Relaxed structures from a DFT study of the ligand transfer O* + PCl3 → O-PCl2* + Cl*, which hands Cl to a top Ti atom (originally bonded to 5 O) on bare rutile TiO2(110)

They can include metastable forms and reference structures, such as a clean host or a free molecule. Learned potentials proposed many of the starting structures, and made any amorphous part.

A slab (H12O78Ti36), relaxed in r2SCAN+rVV10 with the first 54 atoms held:
126
Lattice="10.9719 0 0 3.3121 10.4601 0 0 0 25" pbc="T T F"
H 0.693 0.504 6
H 3.074 2.247 6
H 5.455 3.991 6
H 7.835 5.734 6
H 10.216 7.477 6
H 12.597 9.221 6
H 6.201 1.511 6.433
O 2.484 1.582 6.391
O 4.865 3.325 6.391
H 8.581 3.255 6.433
H 10.962 4.998 6.433
O 7.245 5.068 6.391
H 2.371 6.741 6.433
O 9.626 6.812 6.391
H 4.751 8.485 6.433
O 12.007 8.555 6.391
H 7.132 10.228 6.433
O 3.415 10.299 6.391
O 6.676 0.872 7.001
O 9.057 2.615 7.001
O 11.438 4.358 7.001
O 2.846 6.102 7.001
O 5.227 7.845 7.001
O 7.608 9.588 7.001
Ti 0 0 8.27
Ti 5.486 0 8.27
O 9.032 0.152 8.27
O 4.321 1.591 8.27
Ti 2.381 1.743 8.27
Ti 7.867 1.743 8.27
O 11.413 1.895 8.27
O 6.701 3.335 8.27
Ti 4.761 3.487 8.27
Ti 10.247 3.487 8.27
O 2.821 3.639 8.27
O 9.082 5.078 8.27
Ti 1.656 5.23 8.27
Ti 7.142 5.23 8.27
O 5.202 5.382 8.27
O 11.463 6.821 8.27
Ti 4.037 6.973 8.27
Ti 9.523 6.973 8.27
O 7.583 7.125 8.27
O 2.871 8.565 8.27
Ti 6.417 8.717 8.27
Ti 11.903 8.717 8.27
O 9.963 8.869 8.27
O 5.252 10.308 8.27
O 6.676 0.872 9.538
O 9.057 2.615 9.538
O 11.438 4.358 9.538
O 2.846 6.102 9.538
O 5.227 7.845 9.538
O 7.608 9.588 9.538
O 2.403 1.729 10.306
O 4.783 3.473 10.306
O 7.164 5.216 10.306
O 9.545 6.959 10.306
O 11.925 8.703 10.305
O 3.334 10.446 10.305
Ti 1.261 0.793 11.466
Ti 3.641 2.537 11.466
Ti 6.023 4.279 11.466
Ti 8.403 6.023 11.466
Ti 10.783 7.767 11.466
Ti 13.165 9.509 11.466
O 8.644 0.693 11.551
O 4.742 1.026 11.564
O 11.025 2.436 11.551
O 7.123 2.77 11.564
O 2.433 4.179 11.551
O 9.504 4.513 11.564
O 4.814 5.923 11.551
O 11.884 6.256 11.564
O 7.195 7.666 11.551
O 3.293 8 11.564
O 9.575 9.409 11.551
O 5.674 9.743 11.564
Ti 6.733 0.806 11.688
Ti 9.114 2.548 11.688
Ti 11.494 4.293 11.688
Ti 2.903 6.035 11.688
Ti 5.284 7.778 11.688
Ti 7.664 9.522 11.688
O 2.396 1.736 12.843
O 4.777 3.48 12.843
O 7.157 5.223 12.843
O 9.538 6.966 12.843
O 11.918 8.71 12.843
O 3.327 10.453 12.843
O 6.703 0.846 13.528
O 9.084 2.59 13.529
O 11.464 4.333 13.528
O 2.873 6.076 13.528
O 5.254 7.82 13.528
O 7.634 9.563 13.528
Ti 2.4 1.73 14.638
Ti 4.78 3.474 14.638
Ti 7.162 5.216 14.638
Ti 9.542 6.959 14.638
Ti 11.921 8.705 14.638
Ti 3.332 10.445 14.638
O 9.084 0.093 14.969
O 4.312 1.615 14.954
Ti 7.886 1.728 15.017
O 11.464 1.837 14.97
O 6.692 3.358 14.954
Ti 10.267 3.47 15.017
O 2.873 3.58 14.97
O 9.073 5.102 14.954
Ti 1.674 5.216 15.017
O 5.254 5.324 14.97
O 11.454 6.845 14.954
Ti 4.056 6.958 15.017
O 7.634 7.067 14.969
O 2.863 8.589 14.954
Ti 6.437 8.701 15.017
O 10.015 8.81 14.969
O 5.243 10.332 14.954
Ti 8.817 10.445 15.017
O 6.694 0.858 16.079
O 9.075 2.601 16.08
O 11.456 4.344 16.079
O 2.865 6.088 16.08
O 5.245 7.832 16.079
O 7.626 9.575 16.079

A slab (Cl3H12O78PTi36), relaxed in r2SCAN+rVV10 with the first 54 atoms held:
130
Lattice="10.9719 0 0 3.3121 10.4601 0 0 0 25" pbc="T T F"
H 0.693 0.504 6
H 3.074 2.247 6
H 5.455 3.991 6
H 7.835 5.734 6
H 10.216 7.477 6
H 12.597 9.221 6
H 6.201 1.511 6.433
O 2.484 1.582 6.391
O 4.865 3.325 6.391
H 8.581 3.255 6.433
H 10.962 4.998 6.433
O 7.245 5.068 6.391
H 2.371 6.741 6.433
O 9.626 6.812 6.391
H 4.751 8.485 6.433
O 12.007 8.555 6.391
H 7.132 10.228 6.433
O 3.415 10.299 6.391
O 6.676 0.872 7.001
O 9.057 2.615 7.001
O 11.438 4.358 7.001
O 2.846 6.102 7.001
O 5.227 7.845 7.001
O 7.608 9.588 7.001
Ti 0 0 8.27
Ti 5.486 0 8.27
O 9.032 0.152 8.27
O 4.321 1.591 8.27
Ti 2.381 1.743 8.27
Ti 7.867 1.743 8.27
O 11.413 1.895 8.27
O 6.701 3.335 8.27
Ti 4.761 3.487 8.27
Ti 10.247 3.487 8.27
O 2.821 3.639 8.27
O 9.082 5.078 8.27
Ti 1.656 5.23 8.27
Ti 7.142 5.23 8.27
O 5.202 5.382 8.27
O 11.463 6.821 8.27
Ti 4.037 6.973 8.27
Ti 9.523 6.973 8.27
O 7.583 7.125 8.27
O 2.871 8.565 8.27
Ti 6.417 8.717 8.27
Ti 11.903 8.717 8.27
O 9.963 8.869 8.27
O 5.252 10.308 8.27
O 6.676 0.872 9.538
O 9.057 2.615 9.538
O 11.438 4.358 9.538
O 2.846 6.102 9.538
O 5.227 7.845 9.538
O 7.608 9.588 9.538
O 2.415 1.716 10.333
O 4.79 3.457 10.333
O 7.146 5.187 10.308
O 9.564 6.954 10.304
O 11.923 8.68 10.304
O 3.364 10.454 10.307
Ti 8.321 6.095 11.43
Ti 13.116 9.61 11.429
Ti 1.237 0.893 11.505
O 11.021 2.429 11.539
O 2.432 4.179 11.548
Ti 5.931 4.332 11.506
Ti 11.435 4.334 11.5
O 9.51 4.511 11.513
O 4.82 5.924 11.539
Ti 2.878 6.106 11.499
Ti 10.722 7.847 11.477
O 3.293 7.993 11.513
O 8.661 0.697 11.556
O 4.749 1.015 11.595
Ti 3.583 2.614 11.557
Ti 9.057 2.616 11.614
O 7.126 2.763 11.613
O 11.887 6.251 11.616
O 7.183 7.649 11.556
Ti 5.236 7.852 11.613
O 9.58 9.403 11.553
O 5.677 9.737 11.614
Ti 6.686 0.86 11.664
Ti 7.626 9.58 11.665
O 7.213 5.207 12.848
O 3.324 10.393 12.847
O 2.397 1.749 12.909
O 4.762 3.482 12.909
O 9.516 6.968 12.85
O 11.922 8.729 12.85
O 11.409 4.308 13.481
O 2.912 6.12 13.483
O 6.741 0.834 13.564
O 9.101 2.636 13.569
O 5.202 7.816 13.569
O 7.633 9.521 13.564
Ti 12.513 5.397 14.424
Ti 7.21 5.206 14.625
Ti 9.504 6.974 14.63
Ti 11.918 8.742 14.63
Ti 3.325 10.397 14.625
Ti 2.4 1.604 14.766
O 11.406 1.801 14.837
Ti 4.899 3.438 14.767
O 5.304 5.367 14.837
O 4.321 1.601 14.894
Ti 10.213 3.361 14.933
O 11.456 6.841 14.885
Ti 4.176 6.978 14.932
O 9.09 0.094 14.989
Ti 7.879 1.675 15.022
O 6.753 3.354 14.979
O 9.158 5.107 14.999
O 7.631 7.06 14.99
O 2.83 8.509 15
Ti 6.49 8.692 15.023
O 10.019 8.803 15.026
O 5.228 10.271 14.979
Ti 8.825 10.435 15.004
O 2.832 3.632 15.068
O 6.686 0.866 16.097
O 9.122 2.583 16.09
O 11.794 4.33 16.055
O 2.772 5.758 16.055
O 5.248 7.781 16.09
O 7.62 9.585 16.097
P 2.355 4.282 16.599
Cl 2.123 2.022 17.221
Cl 4.582 3.822 17.221
Cl 1.962 4.817 18.548

A slab (Cl3H12O78PTi36), relaxed in r2SCAN+rVV10 with the first 54 atoms held:
130
Lattice="10.9719 0 0 3.3121 10.4601 0 0 0 25" pbc="T T F"
H 0.693 0.504 6
H 3.074 2.247 6
H 5.455 3.991 6
H 7.835 5.734 6
H 10.216 7.477 6
H 12.597 9.221 6
H 6.201 1.511 6.433
O 2.484 1.582 6.391
O 4.865 3.325 6.391
H 8.581 3.255 6.433
H 10.962 4.998 6.433
O 7.245 5.068 6.391
H 2.371 6.741 6.433
O 9.626 6.812 6.391
H 4.751 8.485 6.433
O 12.007 8.555 6.391
H 7.132 10.228 6.433
O 3.415 10.299 6.391
O 6.676 0.872 7.001
O 9.057 2.615 7.001
O 11.438 4.358 7.001
O 2.846 6.102 7.001
O 5.227 7.845 7.001
O 7.608 9.588 7.001
Ti 0 0 8.27
Ti 5.486 0 8.27
O 9.032 0.152 8.27
O 4.321 1.591 8.27
Ti 2.381 1.743 8.27
Ti 7.867 1.743 8.27
O 11.413 1.895 8.27
O 6.701 3.335 8.27
Ti 4.761 3.487 8.27
Ti 10.247 3.487 8.27
O 2.821 3.639 8.27
O 9.082 5.078 8.27
Ti 1.656 5.23 8.27
Ti 7.142 5.23 8.27
O 5.202 5.382 8.27
O 11.463 6.821 8.27
Ti 4.037 6.973 8.27
Ti 9.523 6.973 8.27
O 7.583 7.125 8.27
O 2.871 8.565 8.27
Ti 6.417 8.717 8.27
Ti 11.903 8.717 8.27
O 9.963 8.869 8.27
O 5.252 10.308 8.27
O 6.676 0.872 9.538
O 9.057 2.615 9.538
O 11.438 4.358 9.538
O 2.846 6.102 9.538
O 5.227 7.845 9.538
O 7.608 9.588 9.538
O 2.404 1.729 10.313
O 4.77 3.461 10.293
O 7.176 5.222 10.293
O 9.544 6.962 10.313
O 11.917 8.694 10.294
O 3.35 10.456 10.292
Ti 5.939 4.335 11.395
Ti 13.144 9.595 11.395
O 8.645 0.706 11.52
O 11.008 2.444 11.54
Ti 9.07 2.589 11.544
O 2.43 4.198 11.539
O 4.802 5.925 11.523
Ti 8.357 6.103 11.501
Ti 10.711 7.849 11.503
Ti 1.272 0.906 11.579
O 4.758 1.022 11.575
Ti 3.53 2.561 11.578
O 7.131 2.769 11.55
O 9.501 4.509 11.564
Ti 2.859 6.09 11.569
O 11.889 6.257 11.563
O 7.192 7.668 11.551
O 3.293 7.993 11.55
O 9.578 9.415 11.552
O 5.675 9.728 11.574
Ti 6.686 0.871 11.693
Ti 11.448 4.355 11.686
Ti 5.243 7.833 11.68
Ti 7.617 9.58 11.682
O 2.396 1.739 12.845
O 4.789 3.494 12.828
O 7.132 5.226 12.822
O 11.924 8.735 12.826
O 3.31 10.444 12.826
O 9.54 6.968 12.865
O 6.719 0.854 13.542
O 9.069 2.57 13.5
O 11.467 4.333 13.536
O 2.88 6.079 13.509
O 5.247 7.808 13.533
O 7.64 9.562 13.533
Ti 4.775 3.465 14.615
Ti 7.146 5.222 14.605
Ti 11.925 8.725 14.61
Ti 3.349 10.447 14.612
Ti 9.574 6.917 14.731
Ti 10.156 3.362 14.766
O 9.074 5.051 14.835
Ti 1.814 5.305 14.833
O 4.336 1.624 14.922
O 11.44 1.863 14.909
O 6.685 3.352 14.942
O 2.856 3.615 14.93
O 11.503 6.831 14.854
O 7.635 7.056 14.947
O 2.876 8.595 14.936
O 5.232 10.312 14.915
O 9.085 0.104 14.965
Ti 7.846 1.704 15.03
O 5.248 5.33 14.958
Ti 4.112 7 15.011
Ti 6.468 8.704 15.002
O 10.028 8.809 14.953
Ti 8.822 10.425 15.007
Ti 2.407 1.727 15.141
O 9.093 2.631 16.027
O 2.864 6.096 16.033
O 6.685 0.846 16.098
O 5.269 7.844 16.089
O 7.633 9.573 16.079
O 11.382 4.427 16.198
Cl 2.364 1.746 17.363
Cl 9.752 6.642 17.366
P 10.809 4.663 17.643
Cl 12.402 5.391 18.697

A slab (Cl3H12O78PTi36), relaxed in r2SCAN+rVV10 with the first 54 atoms held:
130
Lattice="10.9719 0 0 3.3121 10.4601 0 0 0 25" pbc="T T F"
H 0.693 0.504 6
H 3.074 2.247 6
H 5.455 3.991 6
H 7.835 5.734 6
H 10.216 7.477 6
H 12.597 9.221 6
H 6.201 1.511 6.433
O 2.484 1.582 6.391
O 4.865 3.325 6.391
H 8.581 3.255 6.433
H 10.962 4.998 6.433
O 7.245 5.068 6.391
H 2.371 6.741 6.433
O 9.626 6.812 6.391
H 4.751 8.485 6.433
O 12.007 8.555 6.391
H 7.132 10.228 6.433
O 3.415 10.299 6.391
O 6.676 0.872 7.001
O 9.057 2.615 7.001
O 11.438 4.358 7.001
O 2.846 6.102 7.001
O 5.227 7.845 7.001
O 7.608 9.588 7.001
Ti 0 0 8.27
Ti 5.486 0 8.27
O 9.032 0.152 8.27
O 4.321 1.591 8.27
Ti 2.381 1.743 8.27
Ti 7.867 1.743 8.27
O 11.413 1.895 8.27
O 6.701 3.335 8.27
Ti 4.761 3.487 8.27
Ti 10.247 3.487 8.27
O 2.821 3.639 8.27
O 9.082 5.078 8.27
Ti 1.656 5.23 8.27
Ti 7.142 5.23 8.27
O 5.202 5.382 8.27
O 11.463 6.821 8.27
Ti 4.037 6.973 8.27
Ti 9.523 6.973 8.27
O 7.583 7.125 8.27
O 2.871 8.565 8.27
Ti 6.417 8.717 8.27
Ti 11.903 8.717 8.27
O 9.963 8.869 8.27
O 5.252 10.308 8.27
O 6.676 0.872 9.538
O 9.057 2.615 9.538
O 11.438 4.358 9.538
O 2.846 6.102 9.538
O 5.227 7.845 9.538
O 7.608 9.588 9.538
O 2.415 1.716 10.333
O 4.79 3.457 10.333
O 7.146 5.186 10.308
O 9.565 6.954 10.304
O 11.923 8.679 10.304
O 3.365 10.455 10.307
Ti 8.321 6.094 11.428
Ti 13.118 9.608 11.428
Ti 1.237 0.893 11.505
O 11.021 2.428 11.539
O 2.432 4.179 11.548
Ti 5.931 4.332 11.506
Ti 11.435 4.335 11.499
O 9.509 4.51 11.513
O 4.821 5.923 11.539
Ti 2.877 6.105 11.499
Ti 10.721 7.849 11.477
O 3.292 7.993 11.513
O 8.662 0.696 11.555
O 4.749 1.016 11.594
Ti 3.584 2.613 11.557
Ti 9.058 2.614 11.612
O 7.126 2.762 11.614
O 11.887 6.251 11.619
O 7.184 7.648 11.556
Ti 5.236 7.85 11.612
O 9.58 9.402 11.552
O 5.678 9.737 11.613
Ti 6.687 0.86 11.662
Ti 7.624 9.58 11.662
O 7.213 5.207 12.849
O 3.324 10.393 12.848
O 2.397 1.749 12.91
O 4.762 3.482 12.91
O 9.515 6.968 12.851
O 11.922 8.73 12.852
O 11.409 4.306 13.481
O 2.914 6.119 13.482
O 6.742 0.833 13.564
O 9.102 2.634 13.568
O 5.204 7.815 13.569
O 7.634 9.52 13.563
Ti 12.514 5.395 14.423
Ti 7.209 5.205 14.624
Ti 9.505 6.973 14.63
Ti 11.919 8.741 14.629
Ti 3.326 10.395 14.624
Ti 2.398 1.605 14.766
O 11.406 1.8 14.837
Ti 4.898 3.435 14.767
O 5.304 5.366 14.838
O 4.321 1.601 14.894
Ti 10.211 3.36 14.93
O 11.456 6.84 14.884
Ti 4.178 6.976 14.931
O 9.091 0.093 14.991
Ti 7.879 1.673 15.021
O 6.753 3.353 14.978
O 9.158 5.106 14.998
O 7.632 7.059 14.991
O 2.831 8.508 14.998
Ti 6.49 8.691 15.021
O 10.02 8.802 15.027
O 5.228 10.271 14.977
Ti 8.825 10.433 15.003
O 2.833 3.633 15.066
O 6.685 0.865 16.096
O 9.121 2.582 16.089
O 11.796 4.331 16.054
O 2.774 5.758 16.055
O 5.248 7.781 16.089
O 7.621 9.585 16.096
P 2.356 4.283 16.599
Cl 2.124 2.021 17.22
Cl 4.583 3.821 17.22
Cl 1.964 4.817 18.548

A slab (Cl3H12O78PTi36, net moment 2 μB), relaxed in r2SCAN+rVV10 with the first 54 atoms held:
130
Lattice="10.9719 0 0 3.3121 10.4601 0 0 0 25" pbc="T T F"
H 0.693 0.504 6
H 3.074 2.247 6
H 5.455 3.991 6
H 7.835 5.734 6
H 10.216 7.477 6
H 12.597 9.221 6
H 6.201 1.511 6.433
O 2.484 1.582 6.391
O 4.865 3.325 6.391
H 8.581 3.255 6.433
H 10.962 4.998 6.433
O 7.245 5.068 6.391
H 2.371 6.741 6.433
O 9.626 6.812 6.391
H 4.751 8.485 6.433
O 12.007 8.555 6.391
H 7.132 10.228 6.433
O 3.415 10.299 6.391
O 6.676 0.872 7.001
O 9.057 2.615 7.001
O 11.438 4.358 7.001
O 2.846 6.102 7.001
O 5.227 7.845 7.001
O 7.608 9.588 7.001
Ti 0 0 8.27
Ti 5.486 0 8.27
O 9.032 0.152 8.27
O 4.321 1.591 8.27
Ti 2.381 1.743 8.27
Ti 7.867 1.743 8.27
O 11.413 1.895 8.27
O 6.701 3.335 8.27
Ti 4.761 3.487 8.27
Ti 10.247 3.487 8.27
O 2.821 3.639 8.27
O 9.082 5.078 8.27
Ti 1.656 5.23 8.27
Ti 7.142 5.23 8.27
O 5.202 5.382 8.27
O 11.463 6.821 8.27
Ti 4.037 6.973 8.27
Ti 9.523 6.973 8.27
O 7.583 7.125 8.27
O 2.871 8.565 8.27
Ti 6.417 8.717 8.27
Ti 11.903 8.717 8.27
O 9.963 8.869 8.27
O 5.252 10.308 8.27
O 6.676 0.872 9.538
O 9.057 2.615 9.538
O 11.438 4.358 9.538
O 2.846 6.102 9.538
O 5.227 7.845 9.538
O 7.608 9.588 9.538
O 0.038 0.005 10.309
O 2.414 1.735 10.336
O 4.774 3.462 10.336
O 7.14 5.205 10.31
O 9.55 6.966 10.306
O 11.916 8.698 10.306
Ti 8.325 6.089 11.435
Ti 13.124 9.602 11.435
Ti 1.243 0.891 11.497
O 11.02 2.434 11.546
Ti 5.933 4.326 11.498
Ti 11.434 4.338 11.494
O 9.501 4.523 11.522
O 4.816 5.925 11.545
Ti 2.877 6.102 11.494
Ti 10.722 7.849 11.471
O 3.284 8.004 11.522
O 8.658 0.701 11.558
O 4.741 1.026 11.603
Ti 3.588 2.609 11.573
Ti 9.062 2.609 11.606
O 7.119 2.775 11.595
O 2.428 4.186 11.554
O 11.877 6.265 11.601
O 7.181 7.655 11.558
Ti 5.237 7.847 11.609
O 9.576 9.407 11.56
O 5.669 9.747 11.594
Ti 6.688 0.863 11.662
Ti 7.623 9.578 11.663
O 7.205 5.211 12.848
O 3.323 10.403 12.848
O 2.385 1.752 12.91
O 4.763 3.493 12.91
O 9.515 6.976 12.852
O 11.915 8.732 12.852
O 11.402 4.323 13.482
O 2.9 6.132 13.482
O 6.732 0.846 13.561
O 9.094 2.645 13.566
O 5.196 7.826 13.566
O 7.625 9.533 13.561
Ti 12.504 5.409 14.427
Ti 7.203 5.215 14.626
Ti 9.497 6.985 14.631
Ti 11.912 8.752 14.631
Ti 3.319 10.406 14.626
Ti 2.389 1.616 14.772
O 11.398 1.813 14.837
Ti 4.891 3.448 14.773
O 5.296 5.378 14.836
O 4.312 1.614 14.895
Ti 10.204 3.371 14.925
O 11.448 6.852 14.894
Ti 4.17 6.987 14.927
O 9.082 0.104 14.988
Ti 7.873 1.685 15.02
O 6.745 3.364 14.98
O 9.15 5.118 15
O 7.623 7.071 14.988
O 2.823 8.519 15
Ti 6.482 8.701 15.02
O 10.01 8.815 15.023
O 5.222 10.283 14.98
Ti 8.818 10.445 15.001
O 2.826 3.644 15.069
O 6.678 0.876 16.094
O 9.113 2.594 16.087
O 11.788 4.342 16.057
O 2.767 5.77 16.057
O 5.24 7.792 16.086
O 7.613 9.595 16.093
P 2.348 4.296 16.6
Cl 2.116 2.032 17.223
Cl 4.578 3.833 17.222
Cl 1.959 4.829 18.549

A slab (Cl3H12O78PTi36), relaxed in r2SCAN+rVV10 with the first 54 atoms held:
130
Lattice="10.9719 0 0 3.3121 10.4601 0 0 0 25" pbc="T T F"
H 0.693 0.504 6
H 3.074 2.247 6
H 5.455 3.991 6
H 7.835 5.734 6
H 10.216 7.477 6
H 12.597 9.221 6
H 6.201 1.511 6.433
O 2.484 1.582 6.391
O 4.865 3.325 6.391
H 8.581 3.255 6.433
H 10.962 4.998 6.433
O 7.245 5.068 6.391
H 2.371 6.741 6.433
O 9.626 6.812 6.391
H 4.751 8.485 6.433
O 12.007 8.555 6.391
H 7.132 10.228 6.433
O 3.415 10.299 6.391
O 6.676 0.872 7.001
O 9.057 2.615 7.001
O 11.438 4.358 7.001
O 2.846 6.102 7.001
O 5.227 7.845 7.001
O 7.608 9.588 7.001
Ti 0 0 8.27
Ti 5.486 0 8.27
O 9.032 0.152 8.27
O 4.321 1.591 8.27
Ti 2.381 1.743 8.27
Ti 7.867 1.743 8.27
O 11.413 1.895 8.27
O 6.701 3.335 8.27
Ti 4.761 3.487 8.27
Ti 10.247 3.487 8.27
O 2.821 3.639 8.27
O 9.082 5.078 8.27
Ti 1.656 5.23 8.27
Ti 7.142 5.23 8.27
O 5.202 5.382 8.27
O 11.463 6.821 8.27
Ti 4.037 6.973 8.27
Ti 9.523 6.973 8.27
O 7.583 7.125 8.27
O 2.871 8.565 8.27
Ti 6.417 8.717 8.27
Ti 11.903 8.717 8.27
O 9.963 8.869 8.27
O 5.252 10.308 8.27
O 6.676 0.872 9.538
O 9.057 2.615 9.538
O 11.438 4.358 9.538
O 2.846 6.102 9.538
O 5.227 7.845 9.538
O 7.608 9.588 9.538
O 2.402 1.735 10.308
O 4.766 3.472 10.296
O 7.161 5.223 10.288
O 9.55 6.971 10.303
O 11.922 8.707 10.3
O 3.338 10.457 10.298
Ti 5.954 4.299 11.409
Ti 8.395 6.043 11.447
Ti 13.172 9.562 11.433
O 8.639 0.706 11.546
O 11.002 2.444 11.549
O 7.123 2.769 11.537
O 9.499 4.509 11.539
O 4.809 5.931 11.55
O 7.196 7.676 11.538
Ti 10.791 7.819 11.505
O 9.566 9.414 11.55
Ti 7.65 9.532 11.545
O 5.682 9.73 11.548
Ti 1.301 0.862 11.564
O 4.75 1.019 11.551
Ti 3.547 2.532 11.582
Ti 9.099 2.56 11.573
O 2.425 4.196 11.561
O 11.881 6.256 11.561
O 3.3 8.001 11.559
Ti 6.693 0.859 11.684
Ti 11.476 4.324 11.681
Ti 2.885 6.068 11.678
Ti 5.261 7.811 11.691
O 2.4 1.73 12.842
O 4.794 3.489 12.827
O 7.158 5.224 12.832
O 9.532 6.949 12.83
O 3.331 10.445 12.821
O 11.916 8.71 12.856
O 6.686 0.881 13.537
O 9.046 2.628 13.511
O 11.435 4.356 13.529
O 2.864 6.101 13.534
O 5.255 7.826 13.54
O 7.604 9.574 13.497
Ti 4.769 3.469 14.618
Ti 7.147 5.23 14.615
Ti 9.545 6.961 14.621
Ti 3.35 10.45 14.608
Ti 11.899 8.761 14.701
Ti 8.673 10.384 14.767
O 9.069 0.157 14.854
O 4.362 1.623 14.915
Ti 7.998 1.845 14.851
O 11.439 1.853 14.919
O 2.885 3.617 14.918
O 11.431 6.857 14.941
O 2.856 8.611 14.936
O 9.956 8.838 14.852
O 5.23 10.318 14.915
O 6.69 3.343 14.969
Ti 10.308 3.529 15
O 9.067 5.109 14.958
Ti 1.683 5.256 15.001
O 5.248 5.334 14.959
Ti 4.039 6.965 15.015
O 7.617 7.073 14.956
Ti 6.395 8.678 15.018
Ti 2.376 1.753 15.142
O 9.083 2.606 16.037
O 7.641 9.596 16.019
O 11.475 4.358 16.078
O 2.852 6.108 16.086
O 5.226 7.838 16.096
O 6.745 0.758 16.212
Cl 2.427 1.73 17.354
Cl 11.717 9.016 17.37
P 6.809 0.105 17.643
Cl 7.937 1.436 18.718

A slab (Cl3H12O78PTi36), relaxed in r2SCAN+rVV10 with the first 54 atoms held:
130
Lattice="10.9719 0 0 3.3121 10.4601 0 0 0 25" pbc="T T F"
H 0.693 0.504 6
H 3.074 2.247 6
H 5.455 3.991 6
H 7.835 5.734 6
H 10.216 7.477 6
H 12.597 9.221 6
H 6.201 1.511 6.433
O 2.484 1.582 6.391
O 4.865 3.325 6.391
H 8.581 3.255 6.433
H 10.962 4.998 6.433
O 7.245 5.068 6.391
H 2.371 6.741 6.433
O 9.626 6.812 6.391
H 4.751 8.485 6.433
O 12.007 8.555 6.391
H 7.132 10.228 6.433
O 3.415 10.299 6.391
O 6.676 0.872 7.001
O 9.057 2.615 7.001
O 11.438 4.358 7.001
O 2.846 6.102 7.001
O 5.227 7.845 7.001
O 7.608 9.588 7.001
Ti 0 0 8.27
Ti 5.486 0 8.27
O 9.032 0.152 8.27
O 4.321 1.591 8.27
Ti 2.381 1.743 8.27
Ti 7.867 1.743 8.27
O 11.413 1.895 8.27
O 6.701 3.335 8.27
Ti 4.761 3.487 8.27
Ti 10.247 3.487 8.27
O 2.821 3.639 8.27
O 9.082 5.078 8.27
Ti 1.656 5.23 8.27
Ti 7.142 5.23 8.27
O 5.202 5.382 8.27
O 11.463 6.821 8.27
Ti 4.037 6.973 8.27
Ti 9.523 6.973 8.27
O 7.583 7.125 8.27
O 2.871 8.565 8.27
Ti 6.417 8.717 8.27
Ti 11.903 8.717 8.27
O 9.963 8.869 8.27
O 5.252 10.308 8.27
O 6.676 0.872 9.538
O 9.057 2.615 9.538
O 11.438 4.358 9.538
O 2.846 6.102 9.538
O 5.227 7.845 9.538
O 7.608 9.588 9.538
O 2.417 1.73 10.319
O 4.769 3.459 10.308
O 7.159 5.205 10.291
O 9.549 6.957 10.296
O 11.927 8.696 10.29
O 3.354 10.453 10.292
Ti 5.943 4.273 11.443
Ti 8.377 6.017 11.448
Ti 13.189 9.554 11.411
O 8.644 0.697 11.518
O 11.012 2.441 11.535
O 4.811 5.926 11.544
O 7.201 7.674 11.522
Ti 10.774 7.791 11.464
O 9.572 9.406 11.525
Ti 7.652 9.524 11.547
Ti 1.312 0.867 11.555
O 4.757 1.012 11.574
Ti 3.572 2.532 11.624
Ti 9.104 2.546 11.572
O 7.131 2.761 11.564
O 2.428 4.191 11.558
O 9.502 4.505 11.552
O 11.885 6.254 11.561
O 3.304 7.997 11.56
O 5.689 9.727 11.565
Ti 6.704 0.837 11.685
Ti 11.482 4.315 11.68
Ti 2.892 6.055 11.678
Ti 5.268 7.802 11.689
O 7.161 5.255 12.816
O 9.54 6.968 12.835
O 11.915 8.716 12.829
O 14.276 10.443 12.82
O 2.389 1.728 12.856
O 4.789 3.489 12.859
O 6.729 0.811 13.538
O 9.096 2.568 13.504
O 11.453 4.346 13.528
O 2.871 6.089 13.534
O 5.269 7.805 13.536
O 7.65 9.535 13.502
Ti 7.153 5.218 14.6
Ti 9.549 6.949 14.627
Ti 11.923 8.715 14.616
Ti 3.352 10.435 14.607
Ti 4.801 3.429 14.712
Ti 8.026 1.808 14.843
O 6.761 3.339 14.797
Ti 8.708 10.341 14.785
O 4.344 1.582 14.86
O 11.428 1.83 14.899
O 2.896 3.593 14.928
O 9.094 5.107 14.935
O 5.279 5.329 14.944
O 2.857 8.582 14.941
O 5.221 10.283 14.868
O 9.055 0.1 14.972
Ti 10.32 3.513 14.994
Ti 1.705 5.229 15.003
Ti 4.056 6.943 15.012
O 11.457 6.852 14.958
O 7.645 7.074 14.966
Ti 6.405 8.663 15.014
O 10.012 8.837 14.97
Ti 2.377 1.73 15.097
O 9.076 2.615 16.031
O 7.631 9.599 16.023
O 11.486 4.339 16.076
O 2.88 6.076 16.086
O 5.238 7.825 16.093
O 6.623 0.953 16.21
Cl 2.33 1.615 17.31
Cl 5.271 3.34 17.362
P 6.02 1.263 17.635
Cl 7.683 1.744 18.74
